Simulation summary

anti-K2NiF4-type Ca4P2O was studied in r²SCAN+rVV10, where its average volume per atom equals 21 Å3/atom.
Within MACE-MPA-0 (machine-learned potential), AlIn2Ga5As8 (#8) is found to have a polycrystalline longitudinal sound velocity of 4.396 km s⁻¹, a shear sound speed (polycrystalline) of 2.343 km s⁻¹ and a Debye temperature from elastic constants of 266.2 K.
Mo3Se2S4 (#1) was studied in PBE+D3(BJ), where its calculated density equals 5.857 g cm⁻³, its nearest-neighbor distance averaged over all atoms equals 2.426 angstrom, its unit cell dimension a equals 5.527 angstrom, its cell length b equals 5.529 angstrom, its c equals 6.403 angstrom and its mean interatomic distance between selenium and its 3 nearest neighbouring atoms equals 2.529 angstrom.
Within DFT-PBE, the (001) surface of MnWO4 (P2/c) (5.0 Å film) is found to have a conduction band minimum below the vacuum level of 4.0 eV.